Formula & Space group & Functional & Conduction-band effective mass [m0] \\
\hline
monoclinic Cs$_{2}$S$_{4}$SrZn$_{2}$ & C2/m & EV93 & 0.36 \\
monoclinic ordered Sn$_{0.25}$Si$_{0.25}$Ge$_{0.5}$Se$_{2}$ & C2 & GGA-PBEsol & 0.27 \\
tetragonal silver tetrabromomercurate(II) & I-4 & r2SCAN+SOC & 0.30 \\
cubic CaO$_{6}$Ra$_{2}$Se & Fm-3m & MS0 & 0.46 \\